{"formula": "Mg4STe3", "sg": "P3m1", "xc": "PET-OMat-S (machine-learned potential)", "elastic constant C44 [GPa]": 10.45, "ν_H": 0.353, "polycrystalline longitudinal sound velocity [km/s]": 3.957, "transverse wave speed c_T in a polycrystalline solid [km/s]": 1.886, "Debye temperature from elastic wave velocities [K]": 200.2}